DFT results

According to LAK ΔSCF on r²SCAN geometries, an O atom (of a hydroxyl; neighbours In at 2.17 Å (which has 6 O), In at 2.27 Å (5 O), Zn at 2.34 Å (5 O); H at 0.986 Å; 0.99 Å from the defect) at interstitial H (charge -1; as a hydroxyl; nearest metals Ga at 2.4 Å, In at 2.6 Å, In at 2.7 Å, In at 2.7 Å and In at 3.2 Å) in amorphous InGaZnO_x (In/Ga/Zn molar ratio 10/1/1) (remark: a learned potential made the glass; metals trap two of the electrons, and in HSE06 such forms are almost never as stable as charge +1; includes a lasting rearrangement of the glass; without the cell's charged background, about 0.2 eV higher per unit of positive charge) has a ΔEB(O 1s) with respect to the pristine-film O average of 1.15 eV. At the HSE06 ΔSCF level, an O atom (bonded to 2 Si at 1.62 to 1.65 Å with an angle of 132°; 3.1 Å from the defect's centre; 1.5 Å into the amorphous SiO2 from the interface) at a Si dangling bond (backed by two Si and one Ge, a centre of the Pb family) (charge 0; spin moment 1 μB; 0.9 Å into the Si0.75Ge0.25 from the interface) in a stack of SiO2 on Si0.75Ge0.25(001) strained to Si (remark: atoms' shifts narrowly missed their lab check; one small model of the interface; the alloy is an ordered stand-in; the mean of any spin-split line) shows an O 1s core-electron binding energy shift (ΔCEBE), zeroed at the interior average of the amorphous SiO2 film without the defect of -0.84 eV. According to HSE06 ΔSCF, an O atom (bonded to 2 Al at 1.71 to 1.72 Å with an angle of 167°; 3.3 Å from the defect's centre; 4.7 Å into the amorphous Al2O3 from the interface) at an O vacancy with added 2 H (charge +4; 2.0 Å into the amorphous Al2O3 from the interface) in a stack of amorphous Al2O3 on amorphous SiO2 (remark: atoms' shifts narrowly missed their lab check; one small model of the interface; includes a wider rearrangement of the stack; an unsure alignment; atoms move off their sites; the passivant doesn't stay bonded at the defect) has an O 1s core-electron binding energy shift (ΔCEBE), zeroed at the interior average of the amorphous Al2O3 film without the defect of 1.30 eV. According to RPBE ΔSCF on r²SCAN+rVV10 geometries, an O atom (bonded to C and Hf) of intact adsorbed Hf(OiPr)4 on bare Mo(110) (coverage 0.65 per nm²) (remark: not checked against measurements; a charge-transfer final state, so the main line may lie higher) has a core-level O 1s binding-energy shift (relative to O bonded to C and Hf in gaseous Hf(OiPr)4, after adding the adsorbate-free surface's work function) of -0.48 eV. According to r²SCAN ΔSCF, an O atom (neighbours In at 2.07 Å (which has 5 O), In at 2.10 Å (5 O), In at 2.12 Å (6 O), Zn at 2.19 Å (4 O)) in amorphous In-Zn oxide (In:Zn = 5:1) (defect-free, quenched sample 4) (remark: not checked against measurements; a learned potential made the glass) has a ΔEB(O 1s) with respect to the pristine-film O average of 0.41 eV. According to HSE06 ΔSCF on r²SCAN geometries, an O atom (of a hydroxyl; neighbours Zn at 2.00 Å (which has 4 O), Zn at 2.00 Å (4 O), Zn at 2.20 Å (3 O); H at 0.994 Å; 0.99 Å from the defect) at interstitial H (charge -1; as a hydroxyl; nearest metals Zn at 2.3 Å, Zn at 2.3 Å, Zn at 2.4 Å, Zn at 2.6 Å and Zn at 2.9 Å) in amorphous gallium-zinc oxide (1:5 Ga:Zn) (remark: a learned potential made the glass; it may ionize in a larger cell; metals trap two of the electrons, and in HSE06 such forms are almost never as stable as charge +1; includes a lasting rearrangement of the glass; without the cell's charged background, about 0.2 eV higher per unit of positive charge) has a ΔEB(O 1s) with respect to the pristine-film O average of 1.01 eV. At the HSE06 ΔSCF on r²SCAN geometries level, a hydroxyl's O at an O vacancy holding two H (charge +2) in amorphous gallium-zinc oxide (5:1 Ga:Zn) (remark: a learned potential made the glass; without the cell's charged background, about 0.2 eV higher per unit of positive charge) shows a ΔEB(O 1s) relative to the O average in the defect-free film (mean of 8 sites) of 1.51 eV, an O 1s core-level binding energy shift relative to the O average in the defect-free film (minimum over 8 sites) of 0.94 eV and a ΔBE(O 1s) relative to the O mean in the defect-free film (max of 8 sites) of 2.14 eV. According to r²SCAN ΔSCF, an O atom (neighbours In at 2.09 Å (which has 6 O), In at 2.21 Å (5 O), In at 2.22 Å (6 O), Zn at 2.37 Å (5 O); 2.62 Å from the defect) at an O vacancy with one H 2.2 Å away (charge -1; as H on metal; the missing O was bonded to 2 In and 1 Zn; the metals nearest to the vacant site are In at 1.6 Å, Zn at 1.7 Å, In at 2.4 Å, Ga at 3.3 Å and In at 3.5 Å) in amorphous InGaZnO_x (In/Ga/Zn molar ratio 3/1/1) (remark: not checked against measurements; a learned potential made the glass; it may ionize in a larger cell; metals trap two of the electrons, and in HSE06 such forms are almost never as stable as charge +1; without the cell's charged background, about 0.2 eV higher per unit of positive charge) has a ΔEB(O 1s) with respect to the pristine-film O average of -0.64 eV.